{"compound": "vacancy of B beside an adatom of H in free-standing monolayer h-BN", "method": "rev-vdW-DF2", "thermodynamically stable charge state with the Fermi level at mid-gap [e]": -1}
{"compound": "O_S + V_S pair on opposite faces of a free-standing 2H-MoS2 monolayer", "method": "r2SCAN+rVV10", "thermodynamically stable charge state with the Fermi level at mid-gap [e]": 0.00}
{"compound": "Rh_Mo point defect in suspended monolayer 2H-MoTe2", "method": "dielectric-dependent range-separated hybrid r2SCAN", "remark": "a charge is only barely stable", "thermodynamically stable charge state with the Fermi level at mid-gap [e]": 0.00, "highest accessible stable charge state q [e]": 2, "stable charge state, min. [e]": -1}
{"compound": "W on S's site beside a vacancy of S in the same plane in free-standing monolayer 2H-WS2", "method": "HSE06 hybrid DFT", "thermodynamically stable charge state with the Fermi level at mid-gap [e]": 0.00, "highest accessible stable charge state q [e]": 1, "stable charge state, min. [e]": -1}